crystal; symmetry; system; functional; remark; result
α-quartz SiO2; -; C_{Si}–V_{O} pair, total magnetic moment 0 μB for q = +2 and 1 μB for q = +1, metastable configuration at q = +1; r2SCAN meta-GGA; "one charge is never the lowest (negative U); an unsure charge correction; such energies were too low in their lab check"; "vertical PL energy, conduction band electron captured by the defect at q = +2 1.17 eV; vertical photoionization energy for electron emission from charge state +1 5.72 eV; vertical emission energy for radiative hole capture at charge state +1 0.89 eV; vertical valence-band-to-defect transition energy, initial charge +2 5.44 eV"
monoclinic HfO2; P21/c; F on O's site next to Nb on Hf's site, in its lowest form at each charge; DD-r2SCAN; not checked against measurements; "V_rel (q = +1, EF = VBM) -1.7 Å^3; relaxation volume in charge state +1 with the Fermi level at the conduction band minimum -0.5 Å^3"